Crystal  Space group  Case  Theory  Remark  E_surf [J/m^2]
ZrNiCuAl  #216  (110) surface plane, 4.3 Å slab  r2SCAN+rVV10  -  2.0
TiNb4  #12  (100) surface plane, 13.4 Å slab  GGA-PBEsol  -  2.6
Fe3Pt4Ni2  C2/m  (100) surface, 7.8 Å film  EAM (force field)  -  2.6
Pd2CuAl  I4/mmm  (100) surface, 6.0 Å film  GGA-PBEsol  -  1.8
Na5BrI4  I4/mmm  (100) surface, 9.0 Å film  PET-MAD-S 1.6 (machine-learned potential)  -  0.2
Li3OsO4  #12  (010) surface plane, 4.3 Å slab  N12  not the ground state; doubtful: it includes the strain energy of another functional's geometry  1.4
In2PAs  #8  (010) surface plane, 4.2 Å slab  HSE06  -  0.5
Ti4AuZn  #123  (110) surface plane, 8.5 Å slab  GGA-PBEsol  -  2.1
CuIrS2  #10  (100) surface plane, 5.9 Å slab  r²SCAN  -  1.0
SrScAgSSe2  Cmcm  (110) surface, 7.7 Å film  HSE06  -  0.5
SrPtIn  #198  (001) surface plane, 3.5 Å slab  PET-OMat-S (machine-learned potential)  -  0.7
Ca2Zn3In  Cm  (010) surface, 6.8 Å film  MACE-MPA-0 (machine-learned potential)  -  0.8
Zr3Cu4Al2  C2/m  (110) surface, 7.6 Å film  r²SCAN  -  1.9
InAl8  #139  (100) surface plane, 17.6 Å slab  LDA  doubtful: it includes the strain energy of another functional's geometry  1.0
Ba2RhPdGa  #129  (101) surface plane, 8.5 Å slab  PET-MAD-S 1.6 (machine-learned potential)  -  0.7
V6Ga2C  #139  (101) surface plane, 4.4 Å slab  GGA-PBEsol  -  2.4
MnCo2  #63  (001) surface plane, 3.9 Å slab  vdW-DF2  doubtful: it includes the strain energy of another functional's geometry  1.9
BaAg2GaGe  P4/nmm  (100) surface, 6.8 Å film  LDA  -  1.1
Ta5Nb3  #123  (110) surface plane, 4.6 Å slab  r²SCAN  -  2.4
Ba2MgP2  Cmc21  (100) surface, 8.9 Å film  BEEF-vdW  doubtful: it includes the strain energy of another functional's geometry  0.8
LiEuO2  Pnma  (100) surface, 16.9 Å film  r²SCAN  -  1.2
MoPt2Cu  #123  (110) surface plane, 7.8 Å slab  HSE06  doubtful: it includes the strain energy of another functional's geometry  2.5
Sc2HfCu  #123  (110) surface plane, 8.9 Å slab  HSE06  doubtful: it includes the strain energy of another functional's geometry  1.3
Ir2CoPt  #99  (110) surface plane, 7.6 Å slab  vdW-DF2  doubtful: it includes the strain energy of another functional's geometry  1.8
ZrMn6Ge6  P6/mmm  (10-11) surface, 11.5 Å film  GGA-PBEsol  -  1.9
BaBi2O6  #70  (010) surface plane, 6.1 Å slab  optPBE-vdW  doubtful: it includes the strain energy of another functional's geometry  0.8
V8Al  I4/mmm  (110) surface, 12.6 Å film  MACE-MPA-0 (machine-learned potential)  -  2.6
Ba2AuCuAs2  P-6m2  (11-20) surface, 4.4 Å film  GGA-PBEsol  -  0.7
Cs2LiSb  #63  (010) surface plane, 8.7 Å slab  r²SCAN  -  0.3
plutonium  #70  (110) surface plane, 10.3 Å slab  r2SCAN+SOC  doubtful: it includes the strain energy of another functional's geometry  1.7
Ir3Co4Pt  #99  (110) surface plane, 7.5 Å slab  PET-OMat-S (machine-learned potential)  -  2.5
BaCuPS4  I-4  (100) surface, 16.9 Å film  r²SCAN  -  0.2